Relaxed structures from a DFT study of these cases:
- a 2-atom Ag cluster on TiN(111), with a full layer of F in the places of the next N
- a single Ag adatom on TiN(111), with a full layer of F in the places of the next N
- a 3-atom Ag cluster on TiN(111), with a full layer of F in the places of the next N
- a 4-atom Ag cluster on TiN(111), with a full layer of F in the places of the next N
- a 5-atom Ag cluster on TiN(111), with a full layer of F in the places of the next N
- a 6-atom Ag cluster on TiN(111), with a full layer of F in the places of the next N

They can include metastable forms and reference structures, such as a clean host or a free molecule. Learned potentials proposed many of the starting structures, and made any amorphous part.

A slab (AgF12N36O12Ti48, net moment 1 μB), relaxed in r2SCAN+rVV10 with the first 48 atoms held:
109
Lattice="10.3475 0 0 -5.1737 8.9612 0 0 0 27.9" pbc="T T F"
O 1.725 0 2
O 6.898 0 2
O -0.862 1.494 2
O 4.311 1.494 2
O 1.725 2.987 2
O 6.898 2.987 2
O -0.862 4.481 2
O 4.311 4.481 2
O -3.449 5.974 2
O 1.725 5.974 2
O -0.862 7.468 2
O 4.311 7.468 2
Ti 3.449 0 2.95
Ti 8.623 0 2.95
Ti 0.862 1.494 2.95
Ti 6.036 1.494 2.95
Ti -1.725 2.987 2.95
Ti 3.449 2.987 2.95
Ti 0.862 4.481 2.95
Ti 6.036 4.481 2.95
Ti -1.725 5.974 2.95
Ti 3.449 5.974 2.95
Ti -4.312 7.468 2.95
Ti 0.862 7.468 2.95
N 0 0 4.17
N 5.174 0 4.17
N 2.587 1.494 4.17
N 7.761 1.494 4.17
N 0 2.987 4.17
N 5.174 2.987 4.17
N -2.587 4.481 4.17
N 2.587 4.481 4.17
N 0 5.974 4.17
N 5.174 5.974 4.17
N -2.587 7.468 4.17
N 2.587 7.468 4.17
Ti 1.725 0 5.389
Ti 6.898 0 5.389
Ti -0.862 1.494 5.389
Ti 4.311 1.494 5.389
Ti 1.725 2.987 5.389
Ti 6.898 2.987 5.389
Ti -0.862 4.481 5.389
Ti 4.311 4.481 5.389
Ti -3.449 5.974 5.389
Ti 1.725 5.974 5.389
Ti -0.862 7.468 5.389
Ti 4.311 7.468 5.389
N 3.449 0 6.625
N 8.623 0.001 6.624
N 0.862 1.493 6.625
N 6.036 1.494 6.623
N -1.725 2.987 6.625
N 3.45 2.987 6.624
N 0.862 4.481 6.623
N 6.035 4.48 6.625
N -1.724 5.975 6.624
N 3.449 5.974 6.626
N -4.311 7.468 6.623
N 0.862 7.467 6.625
Ti 5.175 0.001 7.874
Ti 2.587 1.495 7.875
Ti 7.759 1.492 7.874
Ti 0.002 2.989 7.873
Ti 5.173 2.986 7.873
Ti -2.587 4.483 7.874
Ti 2.585 4.479 7.873
Ti -0.001 5.973 7.874
Ti 5.176 5.976 7.874
Ti -2.588 7.466 7.873
Ti 2.587 7.47 7.874
Ti 5.173 8.96 7.873
N 6.899 0.002 9.075
N -0.862 1.492 9.086
N 4.313 1.496 9.08
N 1.725 2.988 9.075
N 6.897 2.987 9.084
N -0.86 4.482 9.08
N 4.311 4.479 9.086
N -3.449 5.976 9.076
N 1.723 5.973 9.084
N -0.863 7.466 9.087
N 4.312 7.47 9.079
N -3.451 8.96 9.085
Ti 3.45 0.007 10.168
Ti 0.868 1.501 10.169
Ti 6.037 1.489 10.169
Ti -1.723 2.993 10.169
Ti 3.442 2.982 10.17
Ti 0.864 4.47 10.169
Ti 6.042 4.488 10.169
Ti -1.733 5.967 10.168
Ti 3.45 5.979 10.169
Ti 0.87 7.476 10.167
Ti 6.033 7.461 10.169
Ti 3.442 8.956 10.17
F -0.001 0.002 11.411
F 5.173 0.001 11.43
F 2.587 1.491 11.428
F 7.762 1.496 11.417
F -0.002 2.985 11.424
F 5.174 2.989 11.411
F -2.587 4.479 11.428
F 2.588 4.482 11.418
F 0.002 5.973 11.416
F 5.17 5.973 11.423
F -2.587 7.47 11.424
F 2.586 7.466 11.428
Ag -0.814 7.449 13.888

A slab (AgF12N36O12Ti48, net moment 1 μB), relaxed in r2SCAN+rVV10 with the first 48 atoms held:
109
Lattice="10.3475 0 0 -5.1737 8.9612 0 0 0 27.9" pbc="T T F"
O 1.725 0 2
O 6.898 0 2
O -0.862 1.494 2
O 4.311 1.494 2
O 1.725 2.987 2
O 6.898 2.987 2
O -0.862 4.481 2
O 4.311 4.481 2
O -3.449 5.974 2
O 1.725 5.974 2
O -0.862 7.468 2
O 4.311 7.468 2
Ti 3.449 0 2.95
Ti 8.623 0 2.95
Ti 0.862 1.494 2.95
Ti 6.036 1.494 2.95
Ti -1.725 2.987 2.95
Ti 3.449 2.987 2.95
Ti 0.862 4.481 2.95
Ti 6.036 4.481 2.95
Ti -1.725 5.974 2.95
Ti 3.449 5.974 2.95
Ti -4.312 7.468 2.95
Ti 0.862 7.468 2.95
N 0 0 4.17
N 5.174 0 4.17
N 2.587 1.494 4.17
N 7.761 1.494 4.17
N 0 2.987 4.17
N 5.174 2.987 4.17
N -2.587 4.481 4.17
N 2.587 4.481 4.17
N 0 5.974 4.17
N 5.174 5.974 4.17
N -2.587 7.468 4.17
N 2.587 7.468 4.17
Ti 1.725 0 5.389
Ti 6.898 0 5.389
Ti -0.862 1.494 5.389
Ti 4.311 1.494 5.389
Ti 1.725 2.987 5.389
Ti 6.898 2.987 5.389
Ti -0.862 4.481 5.389
Ti 4.311 4.481 5.389
Ti -3.449 5.974 5.389
Ti 1.725 5.974 5.389
Ti -0.862 7.468 5.389
Ti 4.311 7.468 5.389
N 3.45 0 6.624
N 8.623 0 6.627
N 0.862 1.495 6.624
N 6.035 1.493 6.625
N -1.723 2.987 6.624
N 3.449 2.987 6.628
N 0.862 4.48 6.625
N 6.036 4.481 6.624
N -1.724 5.974 6.628
N 3.45 5.974 6.624
N 0.861 7.469 6.624
N 6.035 7.467 6.624
Ti 0.005 0.001 7.874
Ti 5.172 -0.001 7.874
Ti 2.584 1.489 7.875
Ti 7.76 1.498 7.875
Ti 0 2.986 7.873
Ti 5.178 2.988 7.875
Ti 2.585 4.486 7.875
Ti 7.758 4.476 7.873
Ti 0.004 5.976 7.876
Ti 5.173 5.973 7.873
Ti -2.588 7.472 7.874
Ti 2.584 7.463 7.873
N 1.724 0 9.067
N 6.892 0 9.084
N -0.86 1.497 9.088
N 4.313 1.491 9.087
N 1.722 2.988 9.086
N 6.898 2.987 9.07
N -0.86 4.476 9.085
N 4.314 4.485 9.087
N 1.724 5.974 9.07
N 6.895 5.974 9.085
N -0.861 7.471 9.089
N 4.314 7.465 9.086
Ti 3.431 0 10.173
Ti 8.618 0 10.166
Ti 0.872 1.48 10.171
Ti 6.045 1.507 10.172
Ti 3.45 2.99 10.168
Ti 8.607 2.987 10.172
Ti 0.87 4.494 10.171
Ti 6.045 4.466 10.171
Ti -1.724 5.971 10.167
Ti 3.432 5.975 10.171
Ti -4.302 7.481 10.169
Ti 0.871 7.454 10.172
F 5.171 0 11.403
F 10.334 -0.001 11.432
F 2.592 1.504 11.438
F 7.763 1.488 11.428
F 0.002 2.985 11.404
F 5.169 2.988 11.427
F -2.583 4.485 11.428
F 2.59 4.478 11.427
F -0.006 5.973 11.427
F 5.174 5.976 11.401
F -2.582 7.456 11.436
F 2.59 7.474 11.429
Ag -3.57 8.894 13.887

A slab (AgF12N36O12Ti48, net moment 1 μB), relaxed in RPBE with the first 48 atoms held:
109
Lattice="10.3475 0 0 -5.1737 8.9612 0 0 0 27.9" pbc="T T F"
O 1.725 0 2
O 6.898 0 2
O -0.862 1.494 2
O 4.311 1.494 2
O 1.725 2.987 2
O 6.898 2.987 2
O -0.862 4.481 2
O 4.311 4.481 2
O -3.449 5.974 2
O 1.725 5.974 2
O -0.862 7.468 2
O 4.311 7.468 2
Ti 3.449 0 2.95
Ti 8.623 0 2.95
Ti 0.862 1.494 2.95
Ti 6.036 1.494 2.95
Ti -1.725 2.987 2.95
Ti 3.449 2.987 2.95
Ti 0.862 4.481 2.95
Ti 6.036 4.481 2.95
Ti -1.725 5.974 2.95
Ti 3.449 5.974 2.95
Ti -4.312 7.468 2.95
Ti 0.862 7.468 2.95
N 0 0 4.17
N 5.174 0 4.17
N 2.587 1.494 4.17
N 7.761 1.494 4.17
N 0 2.987 4.17
N 5.174 2.987 4.17
N -2.587 4.481 4.17
N 2.587 4.481 4.17
N 0 5.974 4.17
N 5.174 5.974 4.17
N -2.587 7.468 4.17
N 2.587 7.468 4.17
Ti 1.725 0 5.389
Ti 6.898 0 5.389
Ti -0.862 1.494 5.389
Ti 4.311 1.494 5.389
Ti 1.725 2.987 5.389
Ti 6.898 2.987 5.389
Ti -0.862 4.481 5.389
Ti 4.311 4.481 5.389
Ti -3.449 5.974 5.389
Ti 1.725 5.974 5.389
Ti -0.862 7.468 5.389
Ti 4.311 7.468 5.389
N 3.449 0 6.66
N 8.623 0 6.659
N 0.862 1.493 6.659
N 6.036 1.494 6.658
N -1.724 2.987 6.66
N 3.45 2.987 6.659
N 0.862 4.481 6.658
N 6.036 4.48 6.66
N -1.724 5.975 6.659
N 3.449 5.974 6.66
N -4.311 7.468 6.658
N 0.862 7.467 6.66
Ti 5.176 0.001 7.924
Ti 2.587 1.496 7.925
Ti 7.759 1.492 7.924
Ti 0.002 2.989 7.923
Ti 5.174 2.986 7.924
Ti -2.587 4.482 7.924
Ti 2.585 4.479 7.924
Ti 0 5.973 7.925
Ti 5.176 5.976 7.924
Ti -2.588 7.466 7.924
Ti 2.587 7.469 7.924
Ti 5.173 8.96 7.924
N 6.898 0.001 9.152
N -0.862 1.492 9.164
N 4.313 1.495 9.157
N 1.725 2.988 9.152
N 6.897 2.986 9.162
N -0.861 4.482 9.158
N 4.312 4.479 9.164
N -3.448 5.975 9.152
N 1.723 5.973 9.163
N -0.862 7.466 9.165
N 4.313 7.469 9.157
N -3.451 8.96 9.162
Ti 3.451 0.005 10.267
Ti 0.868 1.501 10.268
Ti 6.036 1.487 10.267
Ti -1.723 2.993 10.268
Ti 3.442 2.981 10.268
Ti 0.863 4.471 10.268
Ti 6.043 4.488 10.268
Ti -1.732 5.969 10.27
Ti 3.45 5.98 10.268
Ti 0.869 7.475 10.27
Ti 6.035 7.46 10.267
Ti 3.442 8.955 10.268
F 0.001 0 11.566
F 2.588 1.489 11.582
F 7.762 1.495 11.572
F -0.001 2.985 11.579
F 5.174 2.987 11.566
F -2.586 4.479 11.582
F 2.589 4.481 11.571
F 0 5.976 11.569
F 5.172 5.973 11.579
F -2.585 7.47 11.575
F 2.585 7.465 11.582
F -0.002 8.96 11.583
Ag -1.01 7.847 15.301

A slab (AgF12N36O12Ti48, net moment 0.9 μB), relaxed in PBEsol with the first 48 atoms held:
109
Lattice="10.3475 0 0 -5.1737 8.9612 0 0 0 27.9" pbc="T T F"
O 1.725 0 2
O 6.898 0 2
O -0.862 1.494 2
O 4.311 1.494 2
O 1.725 2.987 2
O 6.898 2.987 2
O -0.862 4.481 2
O 4.311 4.481 2
O -3.449 5.974 2
O 1.725 5.974 2
O -0.862 7.468 2
O 4.311 7.468 2
Ti 3.449 0 2.95
Ti 8.623 0 2.95
Ti 0.862 1.494 2.95
Ti 6.036 1.494 2.95
Ti -1.725 2.987 2.95
Ti 3.449 2.987 2.95
Ti 0.862 4.481 2.95
Ti 6.036 4.481 2.95
Ti -1.725 5.974 2.95
Ti 3.449 5.974 2.95
Ti -4.312 7.468 2.95
Ti 0.862 7.468 2.95
N 0 0 4.17
N 5.174 0 4.17
N 2.587 1.494 4.17
N 7.761 1.494 4.17
N 0 2.987 4.17
N 5.174 2.987 4.17
N -2.587 4.481 4.17
N 2.587 4.481 4.17
N 0 5.974 4.17
N 5.174 5.974 4.17
N -2.587 7.468 4.17
N 2.587 7.468 4.17
Ti 1.725 0 5.389
Ti 6.898 0 5.389
Ti -0.862 1.494 5.389
Ti 4.311 1.494 5.389
Ti 1.725 2.987 5.389
Ti 6.898 2.987 5.389
Ti -0.862 4.481 5.389
Ti 4.311 4.481 5.389
Ti -3.449 5.974 5.389
Ti 1.725 5.974 5.389
Ti -0.862 7.468 5.389
Ti 4.311 7.468 5.389
N 3.449 0 6.613
N 8.623 0 6.612
N 0.862 1.493 6.613
N 6.036 1.494 6.611
N -1.725 2.987 6.613
N 3.449 2.988 6.612
N 0.862 4.482 6.611
N 6.036 4.48 6.613
N -1.724 5.975 6.612
N 3.449 5.974 6.613
N -4.311 7.468 6.611
N 0.862 7.467 6.613
Ti 5.175 0.001 7.85
Ti 7.759 1.492 7.85
Ti 0.002 2.989 7.849
Ti 5.173 2.986 7.849
Ti -2.587 4.483 7.85
Ti 2.585 4.479 7.849
Ti 5.176 5.976 7.849
Ti -2.587 7.466 7.85
Ti 2.587 7.47 7.85
Ti -5.174 8.96 7.849
Ti 2.587 1.495 7.851
Ti -0.001 5.974 7.851
N 6.898 0.001 9.046
N 4.313 1.494 9.049
N 1.725 2.988 9.045
N -0.861 4.483 9.05
N -3.449 5.976 9.046
N 4.312 7.469 9.048
N -0.862 1.492 9.054
N 6.897 2.986 9.052
N 4.312 4.48 9.054
N 1.723 5.974 9.054
N -0.862 7.467 9.057
N -3.45 8.96 9.053
Ti 3.45 0.005 10.126
Ti 0.867 1.5 10.124
Ti 6.037 1.49 10.124
Ti -1.723 2.992 10.124
Ti 3.444 2.983 10.124
Ti 0.863 4.472 10.125
Ti 6.041 4.486 10.124
Ti -1.732 5.969 10.126
Ti 3.45 5.979 10.124
Ti 0.869 7.474 10.126
Ti 6.034 7.462 10.124
Ti 3.444 8.957 10.124
F -0.001 0.001 11.371
F 5.173 0 11.392
F 2.587 1.493 11.384
F 7.763 1.496 11.375
F -0.001 2.984 11.381
F 5.174 2.989 11.371
F 2.59 4.481 11.375
F 7.76 4.479 11.385
F 0 5.974 11.383
F 5.172 5.973 11.381
F -2.588 7.469 11.385
F 2.587 7.466 11.385
Ag -0.866 7.477 13.922
